Simulation summary

SiO2/Si(110) interface, Si dangling bond (backed by three Si, a centre of the Pb family) with added F near the interface, 0.8 Å into the Si from interface 2 by HSE06 (remark: one site in one model; shallow levels aren't counted; a lower structure may be missing) → equilibrium charge state for any Fermi level position in the Si gap 0.00 e